Calculated properties

Within DFT-r2SCAN, Cu15 Li2 Pr2 (R-3m) is found to have a bulk modulus B0 of 108 GPa.

Ge5 La5 Si2 (C2/m) was studied in DFT-r2SCAN, where its bulk modulus B0 equals 69 GPa.

Nb7 O21 Sr6 (R-3) was studied in r2SCAN+rVV10, where its bulk modulus B0 equals 198 GPa.

Within r2SCAN+rVV10, N8 Zr7 (P-1) is found to have a bulk modulus B0 of 238 GPa.

Within DFT-r2SCAN, Fe2Co4GaSi (R-3m) is found to have a bulk modulus B0 of 222 GPa.

Within r2SCAN+D4, Bi3 S1 Se2 (P-3m1) is found to have a bulk modulus B0 of 32 GPa.

Within DFT-r2SCAN, Fe4 Mn1 O8 Zn1 (F-43m) is found to have a bulk modulus B0 of 179 GPa.

Within DFT-r2SCAN, Ti1 V2 (I4/mmm) is found to have a bulk modulus B0 of 115 GPa.